TiRuO₄ (space group Cmmm), (010) surface plane, 13.3 Å thick film
functional: r2SCAN
remark: doubtful: it includes the strain energy of another functional's geometry
surface energy: 0.68 J/m2

Cr₃CoS₄Br₄, two-dimensional structure
functional: PBE
energy of formation: -0.71 eV/atom

MoGeSi (space group I4mm), (110) surface plane, 7.0 Å thick film
functional: PET-OMat-S (machine-learned potential)
surface energy: 1.70 J/m2

In₃Ga₃S₃TeSe₂, two-dimensional structure
functional: PBEsol
remark: doubtful
ionization energy: 5.72 eV

HfTiN (space group Cmmm)
functional: PBE
density of states within about 0.4 eV of the Fermi level: 0.488 states/eV per atom

HfVS4 (space group C2/m)
functional: PBE+D3(BJ)
lattice constant a: 12.70 Å
lattice constant b: 3.413 Å
lattice constant c: 5.927 Å
density: 5.205 g/cm³
mean distance to the nearest neighbour: 2.413 Å
β of the conventional cell: 117.3 °

zinc-blende aluminum phosphide (space group F4̄3m), (110) surface plane, 7.7 Å thick film
functional: PBE
ionization energy: 5.78 eV

diplatinum silicide (Pt₂Si) (space group P6̄2m), (101̄0) surface plane, 11.2 Å thick film
functional: vdW-DF2
density of states within about 0.2 eV of the Fermi level: 0.280 states/eV per atom

Be₂Li (space group Fd3̄m), neutral lithium monovacancy (V_Li), 48-atom simulation cell
functional: PBE
density of states within about 0.4 eV of the Fermi level: 0.272 states/eV per atom

NaAgClBr (space group R3m)
functional: HSE06@PBE
calculated band gap: 3.62 eV

zinc-blende tin carbide (space group F4̄3m), (110) surface plane, hydrogen-terminated film, 10.8 Å thick
functional: r2SCAN
distance between the film's outermost nuclei other than H: 8.918 Å
shortest distance between two atoms other than H: 2.164 Å

manganese (Mn) (space group Fm3̄m), (001) surface plane, 10.5 Å thick film
functional: PBEsol
remark: doubtful
surface energy: 4.13 J/m2

In₂NSb (space group R3m), (112̄0) surface plane, 3.9 Å thick film
functional: PET-OMat-S (machine-learned potential)
surface energy: 0.16 J/m2

MgZnO₂ (space group Cmmm), neutral lithium at an interstitial site (Liᵢ), 32-atom simulation cell
functional: PBE
largest shift of a host atom: 0.306 Å

wurtzite aluminum arsenide (space group P6₃mc), (101̄0) surface plane, 10.4 Å thick film
functional: rSCAN
surface energy: 0.75 J/m2

K₄BrCl₃ (space group Im3̄m)
functional: PBE
volume: 29.4 Å³/atom

MnVO₄ (space group Cmmm), (100) surface plane, 6.3 Å thick film
functional: RPBE
work function: 6.19 eV

MnRuP2 (space group P21/m), (001) surface, 12.0 Å film
functional: PBE
remark: doubtful: it includes the strain energy of another functional's geometry
surface energy: 2.07 J/m2

Co2GeSi (space group P21), (001) surface, 9.0 Å film
functional: r2SCAN
surface energy: 2.01 J/m2

Li2VAlO4 (space group Pmmn), (100) surface, 8.1 Å film
functional: PBEsol
ionization energy: 2.54 eV

Li₃TlTeSe₂ (space group P4/mmm)
functional: PBEsol
bulk modulus: 36 GPa

Sn₃GeO₈ (space group Immm), gallium substitutional on tin (Ga_Sn) (site 2 of 2), sublattice concentration 1/6
functional: PBE
substitution energy: 1.45 eV

CdHgAsI (space group R3m), (112̄0) surface plane, 6.7 Å thick film
functional: LDA
electron affinity: 4.00 eV

Pb₃C₂Ge (space group P3m1)
functional: PBEsol
energy of formation: 1.17 eV/atom

Bi₄SeTe₅ (space group Pm)
functional: PBE0@PBE
calculated band gap: 1.18 eV

SnGeSe₂ (space group Cmc2₁)
functional: PBE
energy of formation: -0.32 eV/atom

GeSi2N4 (space group I-42d)
functional: PBE
lattice constant a: 6.584 Å
lattice constant c: 6.680 Å

CdZnS₂ (space group P3m1), (112̄0) surface plane, 3.9 Å thick film
functional: PBEsol
surface energy: 0.33 J/m2

rock-salt HfC (space group Fm-3m)
functional: LDA
bulk modulus: 268 GPa
lab value: bulk modulus = 241 GPa (298 K)

ScNbSi4 (space group Amm2), (010) surface, 3.6 Å film
functional: PBE
work function: 4.32 eV

ScInGaN₃ (space group P3m1), (112̄0) surface plane, 6.3 Å thick film
functional: PBEsol
remark: doubtful: the gap is so narrow that the bands may be crossed or inverted
calculated smallest direct gap: 0.018 eV

Ta₂TiGe₂Si₄ (space group C222)
functional: PBEsol
remark: doubtful: it includes the strain energy of another functional's geometry
energy of mixing from Ta3Ge2Si4 and Ti3Ge2Si4 in the C222 structure: -26.80 meV/atom